compound	space group	method	result
ZrNb3C2N2	P3m1	PET-OMat-S (machine-learned potential)	lowest optical phonon frequency at Γ (imaginary shown as negative) 99.57 cm-1
SnZnSe2	R3m	PET-MAD-S 1.6+D3(BJ) (machine-learned potential)	lowest optical phonon frequency at Γ (imaginary shown as negative) 39.70 cm-1
TaNbW2Si8	Cmm2, orthorhombic	DFT (PBEsol)	lowest optical phonon frequency at Γ (imaginary shown as negative) 104.3 cm-1
Nb2TiC3	Immm, orthorhombic	PET-OMat-S (machine-learned potential)	lowest optical phonon frequency at Γ (imaginary shown as negative) 168.2 cm-1
GdYN2	P4/mmm, tetragonal	MACE-MPA-0 (machine-learned potential)	lowest optical phonon frequency at Γ (imaginary shown as negative) 129.2 cm-1
VMnP	P4/nmm, tetragonal	MACE-MPA-0 (machine-learned potential)	lowest optical phonon frequency at Γ (imaginary shown as negative) 116.9 cm-1
Mo3InTe3	P63/m, hexagonal	DFT (PBEsol)	lowest optical phonon frequency at Γ (imaginary shown as negative) -349.1 cm-1
CsRbGa2S4	C2, monoclinic	DFT (PBE)	lowest optical phonon frequency at Γ (imaginary shown as negative) 18.48 cm-1; average ε∞ 3.667
TiGePTe2	R3m	PBE+D3(BJ)	lowest optical phonon frequency at Γ (imaginary shown as negative) 53.42 cm-1
Ta2NbGe6	C222	PET-OMAD-S (machine-learned potential)	lowest optical phonon frequency at Γ (imaginary shown as negative) 101.3 cm-1
HfNbC2	P-6m2	SevenNet-l3i5 (machine-learned potential)	lowest optical phonon frequency at Γ (imaginary shown as negative) 170.4 cm-1
PbCdTe2	R3m	PBE+D3(BJ)	lowest optical phonon frequency at Γ (imaginary shown as negative) 19.04 cm-1
ordered Ta0.5Nb0.5Ru	P2/m, monoclinic	PET-OMat-S (machine-learned potential)	lowest optical phonon frequency at Γ (imaginary shown as negative) 62.96 cm-1
In3Ga2P3As2	Imm2	DFT (PBEsol)	lowest optical phonon frequency at Γ (imaginary shown as negative) 41.81 cm-1
BaCoMnGe2	Fdd2	SevenNet-0 (machine-learned potential)	lowest optical phonon frequency at Γ (imaginary shown as negative) 29.48 cm-1
TaSiC2	P63mc, hexagonal	DFT (PBEsol)	lowest optical phonon frequency at Γ (imaginary shown as negative) 65.28 cm-1